With HSE06, we obtain for Au2AsPO8 [C2] a hole conductivity effective mass (directional harmonic mean) of 2.400 m_0 and a mixing energy relative to AuPO4 and AuAsO4 in the C2/c structure of 4.561 meV/atom.